First-principles data

PtS2 (P-3m1) (-1% biaxial strain in the (0001) plane) was studied in PBE+D3(BJ), where its strain along the (0001) plane normal equals 1.786 %.
K4ZnP2 (R-3m) (+1% biaxial strain in the (0001) plane) was studied in PBE, where its strain along the (0001) plane normal equals -0.339 %.
Within PBEsol, Bi3Sb5 (R3m) (-1.5% biaxial strain in the (0001) plane) is found to have a strain along the (0001) plane normal of 1.657 %.
Within r2SCAN, anti-CdCl2-type Cs2O ((0001) in-plane biaxial strain of +1.2%) is found to have a strain along the (0001) plane normal of -1.544 %.
Within PBEsol, As2 Ga2 In1 Sb1 (P3m1) ((0001) in-plane biaxial strain of +3%) is found to have a strain along the (0001) plane normal of -1.617 %.
Within PBEsol, lithium calcium phosphide (LiCaP) (P-62m) ((0001) in-plane biaxial strain of -1%) is found to have a strain along the (0001) plane normal of 0.461 %.
Within PBE, NbSiC2 (P3m1) (-2% biaxial strain in the (0001) plane) is found to have a strain along the (0001) plane normal of 1.141 %.